Relaxed structures from a DFT study of Ru substituting for Ni at the coincidence interface of NiAl(110) with Ta-terminated WC-type TaN(0001)

They can include metastable forms and reference structures, such as a clean host or a free molecule. Learned potentials proposed many of the starting structures, and made any amorphous part.

A periodic cell (Al78N60Ni77RuTa80), relaxed in r2SCAN with the first 66 atoms held:
296
Lattice="-8.5906 8.0993 0 -5.7271 -12.149 0 -0.0582 0.4346 23.472" pbc="T T T"
Ni -6.718 -8.091 0.208
Ni -8.602 -3.862 0.227
Ni -9.191 -7.837 0.317
Ni -6.102 -4.305 0.259
Ni -3.56 -4.176 0.258
Ni -12.082 -3.805 0.308
Ni -11.728 -0.152 0.332
Ni -0.564 -0.095 0.284
Ni -8.913 0.208 0.302
Ni -9.167 4.173 0.252
Ni -5.968 4.305 0.345
Al -4.942 -9.923 0.364
Al -4.818 -6.424 0.356
Al -10.448 -5.653 0.384
Al -2.179 -2.166 0.442
Al -10.343 -2.115 0.378
Al -7.555 -1.764 0.414
Al -1.997 1.885 0.4
Al -10.459 2.085 0.374
Al -7.443 2.376 0.408
Al -7.668 6.096 0.378
Al -4.993 -2.033 0.492
Ni -3.462 -0.178 0.512
Ni -6.156 0.343 0.475
Al -4.598 2.141 0.517
Al -7.687 -6.005 0.758
N -4.347 -6.405 20.047
N -5.057 -9.253 20.054
N -7.192 -7.238 20.104
N -9.377 -5.212 20.108
N -6.496 -4.389 20.088
N -3.619 -3.574 20.053
N -11.529 -3.186 20.069
N -8.662 -2.391 20.101
N -5.774 -1.571 20.094
N -2.891 -0.736 20.09
N -10.801 -0.348 20.075
N -7.946 0.446 20.101
N -5.075 1.257 20.11
N -2.199 2.089 20.079
N -10.095 2.502 20.054
N -7.24 3.281 20.074
N -4.354 4.089 20.077
N -9.35 5.323 20.077
N -6.504 6.116 20.08
N -8.64 8.171 20.066
Ta -6.258 -10.439 21.516
Ta -8.389 -8.433 21.543
Ta -5.473 -7.631 21.539
Ta -10.57 -6.49 21.504
Ta -4.807 -4.744 21.475
Ta -12.706 -4.4 21.525
Ta -6.971 -2.798 21.55
Ta -4.045 -1.955 21.532
Ta -12.017 -1.556 21.528
Ta -1.183 -1.141 21.531
Ta -9.159 -0.771 21.541
Ta -11.3 1.288 21.519
Ta -8.502 2.066 21.524
Ta -5.632 2.887 21.543
Ta -10.563 4.123 21.522
Ta -7.689 4.861 21.549
Ta -7.681 -5.612 21.599
Ta -9.924 -3.611 21.555
Ta -6.274 0.002 21.598
Ta -3.388 0.92 21.597
Ni -3.38 -6.105 2.346
Al -13.415 -3.995 2.349
Ni -11.929 -1.978 2.337
Ni -6.306 -10.117 2.409
Al -4.815 -8.123 2.397
Ni -11.885 -5.941 2.368
Al -4.813 -4.06 2.41
Al -1.972 -4.047 2.371
Al -10.439 -3.926 2.391
Ni -8.965 -1.932 2.429
Al -10.438 0.047 2.377
Al -1.963 -0.018 2.426
Ni -9.021 2.118 2.38
Al -7.607 4.175 2.378
Ni -9.128 6.107 2.375
Al -7.703 -8.079 2.469
Ni -6.166 -6.081 2.533
Al -7.587 -3.974 2.468
Ni -3.468 -2.016 2.506
Ni -6.231 -1.938 2.538
Al -7.608 0.127 2.453
Al -4.813 0.064 2.519
Ni -3.346 2.043 2.527
Ni -6.157 2.144 2.502
Al -4.761 4.145 2.459
Ni -9.134 -5.999 2.576
Ni -11.939 -3.975 4.347
Ni -3.375 -3.985 4.418
Al -13.378 -1.982 4.389
Al -10.487 -1.977 4.412
Al -1.934 -1.99 4.438
Ni -11.913 0.014 4.4
Ni -0.501 0.027 4.406
Al -10.506 2.071 4.397
Ni -9.078 4.108 4.371
Al -7.642 6.127 4.388
Al -7.652 -10.085 4.484
Ni -6.227 -8.054 4.453
Ni -9.096 -8.042 4.519
Al -10.535 -6.013 4.507
Al -7.649 -6.033 4.517
Al -4.751 -6.05 4.462
Ni -9.062 -4.008 4.472
Ni -6.219 -4.036 4.488
Al -7.645 -1.977 4.521
Al -4.824 -1.977 4.534
Ni -3.377 0.029 4.51
Ni -9.056 0.058 4.461
Ni -6.231 0.067 4.544
Al -7.647 2.093 4.478
Al -4.786 2.076 4.538
Ni -6.203 4.106 4.476
Ni -6.2 -10.049 6.437
Al -4.75 -8.049 6.427
Ni -3.344 -5.996 6.443
Al -13.395 -4.012 6.371
Al -10.508 -4.028 6.443
Ni -11.938 -2.003 6.429
Al -10.514 0.039 6.442
Al -1.916 0.052 6.448
Al -10.505 4.097 6.417
Ni -9.064 6.1 6.429
Al -7.639 -8.042 6.511
Ni -11.975 -6.07 6.465
Ni -6.198 -6.042 6.514
Al -7.656 -4.008 6.537
Al -4.82 -3.986 6.466
Ni -9.096 -1.989 6.499
Ni -3.345 -1.98 6.493
Al -7.675 0.04 6.548
Ni -9.104 2.067 6.475
Ni -3.341 2.083 6.522
Al -7.639 4.063 6.451
Ni -9.085 -6.053 6.562
Ni -6.246 -1.96 6.577
Al -4.781 0.048 6.564
Ni -6.225 2.034 6.569
Al -4.798 4.074 6.556
Ru -12.018 -4.085 8.431
Ni -3.4 -3.957 8.377
Ni -11.919 0.039 8.439
Ni -0.506 0.082 8.4
Ni -9.049 4.047 8.399
Al -7.599 -10.005 8.518
Ni -6.12 -7.998 8.462
Al -4.759 -5.972 8.506
Al -13.362 -1.96 8.464
Al -10.538 -2.041 8.527
Al -1.863 -1.951 8.477
Ni -9.186 -0.001 8.54
Ni -3.228 0.078 8.527
Al -10.567 2.053 8.482
Al -7.699 6.025 8.525
Ni -9.039 -8.03 8.58
Al -10.557 -6.124 8.571
Al -7.616 -5.977 8.573
Ni -9.14 -4.043 8.554
Ni -6.199 -3.934 8.573
Al -7.702 -1.98 8.591
Al -4.745 -1.901 8.56
Ni -6.246 0.051 8.615
Al -7.718 1.996 8.56
Al -4.722 2.05 8.59
Ni -6.267 3.97 8.599
Al -10.557 4.113 10.2
Al -13.602 -4.047 10.449
Ni -6.127 -9.804 10.477
Al -4.595 -7.989 10.468
Al -7.43 -7.809 10.541
Al -10.722 -4.266 10.536
Ni -11.991 -2.246 10.517
Al -1.854 0.257 10.545
Ni -6.016 -5.835 10.601
Ni -3.498 -5.794 10.639
Al -7.683 -4.019 10.576
Al -4.751 -3.634 10.565
Ni -6.372 -1.772 10.645
Al -10.606 -0.144 10.565
Al -4.646 -0.076 10.575
Al -7.831 0.2 10.595
Ni -6.035 1.887 10.621
Al -7.71 3.716 10.593
Al -4.766 4.121 10.587
Ni -9.074 -6.014 10.698
Ni -9.156 -2.108 10.678
Ni -2.926 -1.845 10.7
Ni -3.202 2.242 10.659
Ni -9.019 5.84 10.697
Ni -6.489 5.981 10.668
Ni -9.613 2.026 10.757
Ta -6.275 -10.525 12.83
Ta -11.989 -1.489 12.848
Ta -10.546 4.109 12.829
Ta -8.499 -8.454 12.908
Ta -5.627 -7.635 12.895
Ta -10.552 -6.403 12.895
Ta -7.68 -5.662 12.89
Ta -4.843 -4.868 12.926
Ta -12.629 -4.38 12.893
Ta -9.775 -3.551 12.901
Ta -6.977 -2.776 12.906
Ta -4.187 -1.994 12.869
Ta -1.235 -1.183 12.88
Ta -9.114 -0.713 12.915
Ta -6.275 0.063 12.9
Ta -3.422 0.853 12.892
Ta -11.247 1.289 12.884
Ta -8.324 2.091 12.887
Ta -5.563 2.904 12.913
Ta -7.66 4.976 12.94
N -5.078 -9.267 14.328
N -3.647 -3.59 14.321
N -11.481 -3.157 14.338
N -2.93 -0.769 14.33
N -2.219 2.07 14.335
N -10.051 2.485 14.324
N -9.353 5.331 14.337
N -8.635 8.152 14.332
N -7.238 -7.245 14.365
N -4.352 -6.436 14.355
N -9.345 -5.201 14.35
N -6.503 -4.409 14.356
N -8.636 -2.354 14.366
N -5.794 -1.566 14.36
N -10.785 -0.335 14.353
N -7.912 0.467 14.374
N -5.066 1.272 14.358
N -7.203 3.316 14.379
N -4.363 4.123 14.373
N -6.477 6.149 14.366
Ta -10.552 4.109 15.743
Ta -6.26 -10.475 15.751
Ta -8.411 -8.452 15.779
Ta -5.548 -7.645 15.766
Ta -10.551 -6.413 15.783
Ta -7.694 -5.612 15.783
Ta -4.828 -4.805 15.771
Ta -12.697 -4.385 15.764
Ta -9.834 -3.578 15.776
Ta -6.974 -2.778 15.784
Ta -4.112 -1.97 15.764
Ta -11.985 -1.557 15.756
Ta -1.25 -1.155 15.76
Ta -9.119 -0.745 15.783
Ta -6.257 0.059 15.786
Ta -3.397 0.862 15.774
Ta -11.268 1.276 15.763
Ta -8.403 2.09 15.776
Ta -5.543 2.896 15.788
Ta -7.689 4.925 15.784
N -5.066 -9.258 17.201
N -7.216 -7.232 17.222
N -4.351 -6.425 17.203
N -9.357 -5.206 17.226
N -6.504 -4.401 17.222
N -3.629 -3.583 17.2
N -11.507 -3.178 17.21
N -8.644 -2.372 17.226
N -5.78 -1.563 17.224
N -2.917 -0.75 17.213
N -10.793 -0.346 17.211
N -7.927 0.461 17.226
N -5.064 1.267 17.229
N -2.203 2.078 17.213
N -10.077 2.493 17.201
N -7.213 3.295 17.225
N -4.351 4.102 17.225
N -9.364 5.325 17.206
N -6.496 6.136 17.217
N -8.644 8.16 17.201
Ta -6.259 -10.466 18.643
Ta -5.544 -7.63 18.649
Ta -4.829 -4.796 18.638
Ta -12.703 -4.397 18.649
Ta -11.988 -1.56 18.646
Ta -11.272 1.278 18.642
Ta -10.553 4.116 18.637
Ta -8.407 -8.448 18.663
Ta -10.556 -6.427 18.659
Ta -7.692 -5.613 18.683
Ta -9.842 -3.591 18.666
Ta -6.98 -2.777 18.67
Ta -4.108 -1.957 18.656
Ta -1.245 -1.15 18.652
Ta -9.126 -0.757 18.665
Ta -6.259 0.052 18.68
Ta -3.395 0.869 18.673
Ta -8.412 2.077 18.657
Ta -5.547 2.881 18.67
Ta -7.694 4.917 18.658

A periodic cell (Al78N60Ni77RuTa80), relaxed in r2SCAN with the first 66 atoms held:
296
Lattice="-8.5906 8.0993 0 -5.7271 -12.149 0 -0.0582 0.4346 23.472" pbc="T T T"
Ni -6.718 -8.091 0.208
Ni -8.602 -3.862 0.227
Ni -9.191 -7.837 0.317
Ni -6.102 -4.305 0.259
Ni -3.56 -4.176 0.258
Ni -12.082 -3.805 0.308
Ni -11.728 -0.152 0.332
Ni -0.564 -0.095 0.284
Ni -8.913 0.208 0.302
Ni -9.167 4.173 0.252
Ni -5.968 4.305 0.345
Al -4.942 -9.923 0.364
Al -4.818 -6.424 0.356
Al -10.448 -5.653 0.384
Al -2.179 -2.166 0.442
Al -10.343 -2.115 0.378
Al -7.555 -1.764 0.414
Al -1.997 1.885 0.4
Al -10.459 2.085 0.374
Al -7.443 2.376 0.408
Al -7.668 6.096 0.378
Al -4.993 -2.033 0.492
Ni -3.462 -0.178 0.512
Ni -6.156 0.343 0.475
Al -4.598 2.141 0.517
Al -7.687 -6.005 0.758
N -4.347 -6.405 20.047
N -5.057 -9.253 20.054
N -7.192 -7.238 20.104
N -9.377 -5.212 20.108
N -6.496 -4.389 20.088
N -3.619 -3.574 20.053
N -11.529 -3.186 20.069
N -8.662 -2.391 20.101
N -5.774 -1.571 20.094
N -2.891 -0.736 20.09
N -10.801 -0.348 20.075
N -7.946 0.446 20.101
N -5.075 1.257 20.11
N -2.199 2.089 20.079
N -10.095 2.502 20.054
N -7.24 3.281 20.074
N -4.354 4.089 20.077
N -9.35 5.323 20.077
N -6.504 6.116 20.08
N -8.64 8.171 20.066
Ta -6.258 -10.439 21.516
Ta -8.389 -8.433 21.543
Ta -5.473 -7.631 21.539
Ta -10.57 -6.49 21.504
Ta -4.807 -4.744 21.475
Ta -12.706 -4.4 21.525
Ta -6.971 -2.798 21.55
Ta -4.045 -1.955 21.532
Ta -12.017 -1.556 21.528
Ta -1.183 -1.141 21.531
Ta -9.159 -0.771 21.541
Ta -11.3 1.288 21.519
Ta -8.502 2.066 21.524
Ta -5.632 2.887 21.543
Ta -10.563 4.123 21.522
Ta -7.689 4.861 21.549
Ta -7.681 -5.612 21.599
Ta -9.924 -3.611 21.555
Ta -6.274 0.002 21.598
Ta -3.388 0.92 21.597
Ni -3.379 -6.105 2.348
Ni -11.927 -1.972 2.338
Ni -6.308 -10.11 2.406
Al -4.818 -8.117 2.392
Ni -11.888 -5.939 2.373
Al -4.81 -4.053 2.412
Al -13.411 -3.989 2.355
Al -1.969 -4.04 2.373
Al -10.445 -3.923 2.399
Ni -8.964 -1.926 2.428
Al -1.959 -0.012 2.426
Al -10.434 0.054 2.37
Al -7.606 0.132 2.449
Ni -9.019 2.123 2.376
Al -7.608 4.18 2.378
Ni -9.125 6.115 2.381
Al -7.706 -8.072 2.469
Ni -6.166 -6.073 2.534
Al -7.588 -3.968 2.468
Ni -3.462 -2.01 2.509
Ni -6.229 -1.934 2.542
Al -4.811 0.068 2.516
Ni -3.343 2.046 2.523
Ni -6.155 2.143 2.494
Al -4.762 4.151 2.454
Ni -9.137 -5.992 2.579
Ni -6.229 -8.038 4.449
Ni -11.941 -3.952 4.375
Ni -3.368 -3.966 4.424
Al -13.378 -1.962 4.38
Al -10.479 -1.959 4.407
Al -1.924 -1.975 4.447
Ni -11.905 0.043 4.38
Ni -0.503 0.049 4.412
Ni -9.053 0.081 4.449
Al -10.501 2.093 4.396
Ni -9.07 4.122 4.376
Al -7.638 6.145 4.401
Al -7.66 -10.067 4.481
Ni -9.108 -8.023 4.515
Al -10.547 -5.994 4.513
Al -7.653 -6.018 4.515
Al -4.748 -6.03 4.461
Ni -9.062 -3.995 4.477
Ni -6.217 -4.021 4.488
Al -7.646 -1.962 4.524
Al -4.82 -1.963 4.537
Ni -3.372 0.037 4.502
Ni -6.23 0.082 4.537
Al -7.642 2.109 4.473
Al -4.783 2.089 4.532
Ni -6.203 4.107 4.452
Ni -6.202 -10.03 6.418
Al -4.746 -8.021 6.409
Ni -3.337 -5.971 6.444
Al -13.385 -3.974 6.39
Ni -11.931 -1.962 6.396
Al -10.504 0.066 6.432
Al -10.494 4.127 6.427
Al -7.627 4.105 6.447
Ni -9.049 6.141 6.446
Al -7.646 -8.016 6.503
Ni -11.975 -5.988 6.502
Ni -6.2 -6.017 6.51
Al -10.526 -3.995 6.466
Al -7.653 -3.985 6.538
Al -4.808 -3.964 6.464
Ni -9.099 -1.987 6.511
Ni -3.338 -1.951 6.499
Al -7.673 0.058 6.542
Al -1.918 0.082 6.455
Ni -9.092 2.097 6.472
Ni -3.349 2.123 6.528
Al -4.812 4.113 6.547
Ni -9.099 -6.012 6.555
Ni -6.242 -1.941 6.578
Al -4.781 0.072 6.559
Ni -6.222 2.061 6.556
Ni -6.113 -7.987 8.436
Ni -12.047 -4.005 8.411
Ni -3.398 -3.934 8.387
Al -13.362 -1.942 8.406
Ni -11.919 0.046 8.421
Ni -0.484 0.117 8.402
Ni -9.029 4.084 8.404
Al -7.603 -9.985 8.505
Al -10.597 -6.062 8.546
Al -7.605 -5.961 8.549
Al -4.756 -5.956 8.502
Al -10.545 -2.022 8.497
Al -1.847 -1.92 8.485
Ni -9.183 0.031 8.531
Ni -3.243 0.102 8.533
Al -7.707 2.021 8.546
Al -10.562 2.077 8.481
Al -7.668 6.091 8.531
Ni -9.053 -7.992 8.577
Ni -9.14 -4.021 8.563
Ni -6.167 -3.912 8.564
Al -7.702 -1.955 8.583
Al -4.74 -1.882 8.557
Ni -6.242 0.065 8.617
Al -4.731 2.071 8.579
Ni -6.275 4.014 8.598
Al -10.541 4.137 10.199
Ni -6.097 -9.828 10.443
Al -4.609 -7.963 10.447
Al -13.572 -4.04 10.437
Ni -12.03 -2.185 10.431
Al -7.412 -7.85 10.52
Al -10.793 -4.167 10.484
Al -10.612 -0.119 10.547
Al -1.83 0.25 10.538
Ni -6.08 -5.815 10.595
Ni -3.53 -5.769 10.647
Al -7.667 -3.952 10.565
Al -4.751 -3.607 10.575
Al -4.637 -0.083 10.579
Al -7.844 0.228 10.59
Ni -6.03 1.88 10.62
Ni -3.193 2.211 10.643
Al -7.703 3.708 10.602
Al -4.763 4.065 10.58
Ru -9.12 -5.984 10.675
Ni -9.179 -2.082 10.654
Ni -6.389 -1.75 10.651
Ni -2.901 -1.842 10.712
Ni -8.957 5.858 10.703
Ni -6.399 5.945 10.695
Ni -9.635 2.047 10.771
Ta -6.282 -10.519 12.823
Ta -11.98 -1.515 12.824
Ta -10.547 4.109 12.83
Ta -8.505 -8.451 12.895
Ta -5.612 -7.639 12.893
Ta -10.558 -6.415 12.91
Ta -7.668 -5.661 12.89
Ta -4.835 -4.867 12.931
Ta -12.637 -4.394 12.89
Ta -9.767 -3.578 12.89
Ta -6.964 -2.771 12.913
Ta -4.182 -1.988 12.874
Ta -1.241 -1.183 12.884
Ta -9.115 -0.726 12.905
Ta -6.278 0.065 12.899
Ta -3.42 0.859 12.891
Ta -11.249 1.281 12.884
Ta -8.332 2.086 12.892
Ta -5.577 2.904 12.919
Ta -7.668 4.969 12.957
N -5.073 -9.271 14.318
N -3.647 -3.591 14.324
N -11.48 -3.167 14.331
N -2.931 -0.767 14.331
N -10.787 -0.343 14.343
N -2.22 2.07 14.332
N -10.054 2.48 14.323
N -9.357 5.33 14.343
N -8.639 8.152 14.328
N -7.235 -7.244 14.362
N -4.349 -6.44 14.355
N -9.344 -5.206 14.355
N -6.5 -4.41 14.361
N -8.637 -2.362 14.36
N -5.794 -1.564 14.364
N -7.915 0.464 14.372
N -5.068 1.273 14.358
N -7.209 3.314 14.387
N -4.365 4.122 14.378
N -6.482 6.143 14.376
Ta -6.26 -10.476 15.747
Ta -11.985 -1.562 15.747
Ta -10.554 4.107 15.744
Ta -8.41 -8.453 15.776
Ta -5.546 -7.648 15.763
Ta -10.552 -6.415 15.79
Ta -7.692 -5.614 15.785
Ta -4.828 -4.806 15.772
Ta -12.699 -4.387 15.764
Ta -9.835 -3.581 15.773
Ta -6.975 -2.78 15.785
Ta -4.112 -1.97 15.766
Ta -1.252 -1.155 15.762
Ta -9.121 -0.749 15.779
Ta -6.258 0.058 15.786
Ta -3.398 0.863 15.774
Ta -11.268 1.272 15.761
Ta -8.406 2.087 15.778
Ta -5.544 2.894 15.791
Ta -7.692 4.923 15.791
N -5.066 -9.26 17.197
N -7.216 -7.234 17.221
N -4.351 -6.427 17.203
N -9.357 -5.207 17.226
N -6.503 -4.401 17.223
N -3.63 -3.584 17.201
N -11.507 -3.18 17.208
N -8.645 -2.374 17.225
N -5.781 -1.564 17.224
N -2.918 -0.75 17.214
N -10.794 -0.35 17.207
N -7.928 0.458 17.226
N -5.064 1.266 17.23
N -2.203 2.078 17.212
N -10.079 2.491 17.201
N -7.215 3.293 17.227
N -4.351 4.1 17.226
N -9.366 5.324 17.208
N -6.498 6.136 17.22
N -8.644 8.16 17.201
Ta -6.259 -10.467 18.642
Ta -5.544 -7.632 18.648
Ta -4.829 -4.796 18.639
Ta -12.704 -4.398 18.649
Ta -11.988 -1.561 18.644
Ta -11.273 1.276 18.642
Ta -10.554 4.115 18.638
Ta -8.407 -8.448 18.663
Ta -10.556 -6.427 18.661
Ta -7.692 -5.614 18.683
Ta -9.842 -3.591 18.666
Ta -6.98 -2.778 18.67
Ta -4.108 -1.958 18.657
Ta -1.246 -1.15 18.652
Ta -9.127 -0.759 18.664
Ta -6.26 0.051 18.68
Ta -3.395 0.868 18.673
Ta -8.413 2.076 18.658
Ta -5.547 2.88 18.671
Ta -7.695 4.916 18.66

A periodic cell (Al78N60Ni77RuTa80), relaxed in r2SCAN with the first 66 atoms held:
296
Lattice="-8.5906 8.0993 0 -5.7271 -12.149 0 -0.0582 0.4346 23.472" pbc="T T T"
Ni -6.718 -8.091 0.208
Ni -8.602 -3.862 0.227
Ni -9.191 -7.837 0.317
Ni -6.102 -4.305 0.259
Ni -3.56 -4.176 0.258
Ni -12.082 -3.805 0.308
Ni -11.728 -0.152 0.332
Ni -0.564 -0.095 0.284
Ni -8.913 0.208 0.302
Ni -9.167 4.173 0.252
Ni -5.968 4.305 0.345
Al -4.942 -9.923 0.364
Al -4.818 -6.424 0.356
Al -10.448 -5.653 0.384
Al -2.179 -2.166 0.442
Al -10.343 -2.115 0.378
Al -7.555 -1.764 0.414
Al -1.997 1.885 0.4
Al -10.459 2.085 0.374
Al -7.443 2.376 0.408
Al -7.668 6.096 0.378
Al -4.993 -2.033 0.492
Ni -3.462 -0.178 0.512
Ni -6.156 0.343 0.475
Al -4.598 2.141 0.517
Al -7.687 -6.005 0.758
N -4.347 -6.405 20.047
N -5.057 -9.253 20.054
N -7.192 -7.238 20.104
N -9.377 -5.212 20.108
N -6.496 -4.389 20.088
N -3.619 -3.574 20.053
N -11.529 -3.186 20.069
N -8.662 -2.391 20.101
N -5.774 -1.571 20.094
N -2.891 -0.736 20.09
N -10.801 -0.348 20.075
N -7.946 0.446 20.101
N -5.075 1.257 20.11
N -2.199 2.089 20.079
N -10.095 2.502 20.054
N -7.24 3.281 20.074
N -4.354 4.089 20.077
N -9.35 5.323 20.077
N -6.504 6.116 20.08
N -8.64 8.171 20.066
Ta -6.258 -10.439 21.516
Ta -8.389 -8.433 21.543
Ta -5.473 -7.631 21.539
Ta -10.57 -6.49 21.504
Ta -4.807 -4.744 21.475
Ta -12.706 -4.4 21.525
Ta -6.971 -2.798 21.55
Ta -4.045 -1.955 21.532
Ta -12.017 -1.556 21.528
Ta -1.183 -1.141 21.531
Ta -9.159 -0.771 21.541
Ta -11.3 1.288 21.519
Ta -8.502 2.066 21.524
Ta -5.632 2.887 21.543
Ta -10.563 4.123 21.522
Ta -7.689 4.861 21.549
Ta -7.681 -5.612 21.599
Ta -9.924 -3.611 21.555
Ta -6.274 0.002 21.598
Ta -3.388 0.92 21.597
Ni -3.379 -6.104 2.348
Ni -11.927 -1.972 2.339
Ni -6.304 -10.113 2.405
Al -4.817 -8.118 2.391
Ni -11.885 -5.942 2.377
Al -4.811 -4.055 2.411
Al -13.408 -3.992 2.355
Al -1.968 -4.042 2.373
Al -10.447 -3.924 2.4
Ni -8.965 -1.93 2.428
Al -1.959 -0.014 2.427
Al -10.434 0.053 2.373
Ni -9.018 2.121 2.379
Al -7.606 4.177 2.378
Ni -9.123 6.112 2.379
Al -7.704 -8.074 2.469
Ni -6.168 -6.075 2.536
Al -7.591 -3.972 2.471
Ni -3.464 -2.011 2.508
Ni -6.231 -1.94 2.538
Al -7.607 0.129 2.452
Al -4.812 0.066 2.517
Ni -3.344 2.046 2.524
Ni -6.155 2.141 2.495
Al -4.76 4.148 2.454
Ni -9.137 -5.993 2.578
Ni -6.224 -8.043 4.449
Ni -11.939 -3.956 4.376
Ni -3.37 -3.972 4.419
Al -13.375 -1.968 4.387
Al -10.486 -1.963 4.412
Al -1.925 -1.98 4.442
Ni -11.911 0.045 4.382
Ni -0.494 0.038 4.411
Al -10.499 2.086 4.396
Ni -9.068 4.121 4.376
Al -7.633 6.14 4.4
Al -7.652 -10.075 4.476
Ni -9.104 -8.03 4.512
Al -10.539 -5.999 4.518
Al -7.653 -6.022 4.52
Al -4.753 -6.034 4.463
Ni -9.066 -3.999 4.48
Ni -6.219 -4.022 4.488
Al -7.646 -1.967 4.522
Al -4.821 -1.967 4.534
Ni -3.373 0.038 4.507
Ni -9.053 0.067 4.46
Ni -6.23 0.079 4.54
Al -7.642 2.103 4.476
Al -4.784 2.085 4.534
Ni -6.199 4.105 4.454
Ni -6.203 -10.044 6.424
Al -4.756 -8.032 6.423
Ni -3.339 -5.987 6.44
Al -13.378 -3.989 6.399
Ni -11.936 -1.977 6.411
Al -10.511 0.055 6.436
Al -1.913 0.063 6.449
Al -10.499 4.114 6.419
Al -7.624 4.091 6.445
Ni -9.048 6.123 6.438
Al -7.636 -8.024 6.497
Ni -11.966 -6.007 6.498
Ni -6.201 -6.02 6.514
Al -10.524 -4.005 6.476
Al -7.654 -3.99 6.538
Al -4.812 -3.974 6.462
Ni -9.099 -1.98 6.503
Ni -3.341 -1.965 6.493
Al -7.668 0.054 6.544
Ni -9.097 2.088 6.475
Ni -3.334 2.095 6.513
Al -4.794 4.102 6.549
Ni -9.093 -6.023 6.574
Ni -6.242 -1.951 6.575
Al -4.781 0.063 6.558
Ni -6.216 2.065 6.573
Ni -12.048 -4.049 8.44
Ni -3.404 -3.945 8.38
Al -13.384 -1.956 8.42
Ni -11.925 0.016 8.428
Ni -0.493 0.095 8.395
Ni -9.039 4.06 8.392
Al -7.59 -10 8.51
Ni -9.004 -8.018 8.55
Ni -6.14 -7.969 8.47
Al -4.747 -5.967 8.497
Al -10.547 -2.037 8.501
Al -1.858 -1.936 8.477
Ni -9.177 0.014 8.532
Ni -3.243 0.092 8.527
Al -10.565 2.056 8.477
Al -7.688 6.069 8.512
Al -10.556 -6.075 8.566
Al -7.619 -5.949 8.579
Ni -9.121 -4.006 8.55
Ni -6.173 -3.927 8.572
Al -7.695 -1.968 8.588
Al -4.741 -1.892 8.558
Ni -6.232 0.058 8.613
Al -7.705 2.007 8.55
Al -4.711 2.064 8.58
Ni -6.251 3.99 8.589
Al -10.544 4.121 10.191
Al -13.576 -4.049 10.438
Ni -12.058 -2.163 10.42
Ni -6.127 -9.778 10.483
Al -4.599 -7.951 10.455
Al -10.75 -4.122 10.474
Al -10.598 -0.126 10.548
Al -1.833 0.238 10.537
Al -7.457 -7.75 10.555
Ni -5.971 -5.826 10.596
Ni -3.469 -5.775 10.632
Al -7.677 -4.025 10.577
Al -4.741 -3.622 10.566
Al -4.639 -0.082 10.576
Al -7.829 0.208 10.589
Ni -6.02 1.881 10.614
Al -7.711 3.706 10.587
Al -4.659 4.075 10.56
Ni -9.206 -5.928 10.704
Ni -9.163 -2.107 10.666
Ni -2.926 -1.853 10.698
Ni -6.379 -1.767 10.65
Ni -9.598 2.037 10.748
Ni -3.156 2.222 10.66
Ni -9.035 5.865 10.681
Ru -6.38 5.923 10.703
Ta -6.274 -10.534 12.83
Ta -11.982 -1.514 12.824
Ta -10.552 4.105 12.827
Ta -8.493 -8.46 12.918
Ta -5.63 -7.646 12.889
Ta -10.547 -6.41 12.901
Ta -7.681 -5.67 12.886
Ta -4.849 -4.871 12.921
Ta -12.632 -4.368 12.911
Ta -9.765 -3.571 12.902
Ta -6.976 -2.777 12.906
Ta -4.191 -1.989 12.87
Ta -1.244 -1.19 12.884
Ta -9.112 -0.719 12.908
Ta -6.276 0.07 12.899
Ta -3.423 0.854 12.889
Ta -11.252 1.28 12.877
Ta -8.331 2.094 12.89
Ta -5.576 2.923 12.896
Ta -7.683 4.974 12.949
N -5.074 -9.272 14.32
N -4.353 -6.441 14.349
N -3.651 -3.592 14.318
N -11.477 -3.164 14.344
N -2.934 -0.768 14.331
N -10.788 -0.342 14.342
N -2.218 2.065 14.336
N -10.056 2.48 14.321
N -9.364 5.331 14.347
N -8.636 8.149 14.339
N -7.235 -7.249 14.366
N -9.341 -5.207 14.358
N -6.503 -4.413 14.354
N -8.636 -2.358 14.363
N -5.798 -1.565 14.358
N -7.914 0.466 14.371
N -5.07 1.279 14.35
N -7.21 3.316 14.385
N -4.361 4.12 14.382
N -6.483 6.149 14.368
Ta -10.557 4.107 15.743
Ta -6.259 -10.477 15.751
Ta -8.411 -8.454 15.782
Ta -5.546 -7.648 15.763
Ta -10.552 -6.415 15.789
Ta -7.692 -5.615 15.783
Ta -4.829 -4.807 15.768
Ta -12.698 -4.386 15.771
Ta -9.833 -3.581 15.777
Ta -6.975 -2.78 15.783
Ta -4.115 -1.97 15.763
Ta -11.985 -1.56 15.75
Ta -1.254 -1.156 15.763
Ta -9.12 -0.747 15.78
Ta -6.259 0.059 15.784
Ta -3.399 0.862 15.772
Ta -11.27 1.273 15.758
Ta -8.406 2.089 15.776
Ta -5.545 2.896 15.785
Ta -7.692 4.924 15.79
N -5.065 -9.26 17.199
N -7.216 -7.233 17.222
N -4.351 -6.427 17.201
N -9.356 -5.207 17.227
N -6.504 -4.402 17.221
N -3.632 -3.584 17.199
N -11.506 -3.179 17.211
N -8.644 -2.373 17.226
N -5.781 -1.564 17.223
N -2.919 -0.751 17.213
N -10.794 -0.348 17.207
N -7.928 0.459 17.225
N -5.065 1.268 17.228
N -2.203 2.077 17.214
N -10.079 2.491 17.2
N -7.214 3.293 17.225
N -4.352 4.1 17.227
N -9.367 5.324 17.207
N -6.497 6.134 17.22
N -8.646 8.159 17.204
Ta -6.259 -10.467 18.643
Ta -5.544 -7.631 18.648
Ta -4.829 -4.796 18.637
Ta -12.704 -4.398 18.65
Ta -11.988 -1.56 18.645
Ta -11.273 1.277 18.641
Ta -10.555 4.115 18.637
Ta -8.407 -8.448 18.664
Ta -10.556 -6.428 18.66
Ta -7.692 -5.614 18.683
Ta -9.841 -3.591 18.667
Ta -6.98 -2.778 18.669
Ta -4.109 -1.958 18.656
Ta -1.246 -1.15 18.653
Ta -9.126 -0.758 18.664
Ta -6.26 0.051 18.679
Ta -3.396 0.868 18.673
Ta -8.413 2.076 18.657
Ta -5.547 2.88 18.67
Ta -7.695 4.916 18.659
